DFT results

purple plague (AuAl2) (Fm-3m) was studied in EAM (force field), where its lowest optical phonon at the zone centre (negative if imaginary) equals 166.5 cm⁻¹.
Within PET-OMat-S (machine-learned potential), YSc3In2N6 (P3m1) (biaxially strained by +4.5% in the (10-10) plane) is found to have a volume of 13.4 Å³ per atom.
CdPb2SeTe2 (I-4m2) was studied in HSE06 hybrid DFT (remark: doubtful), where its hole mass (harmonic mean over directions) equals 1.180 m_e.
LiMgLaPd2 (F222) was studied in HSE06 hybrid DFT, where its density of states within about 0.4 eV of the Fermi level equals 0.393 states/eV per atom, its highest zone-centre vibration of the computed cell equals 375.7 cm⁻¹ and its energy of mixing from Mg2LaPd2 and Li2LaPd2 in the I4/mmm structure equals -15.11 meV/atom.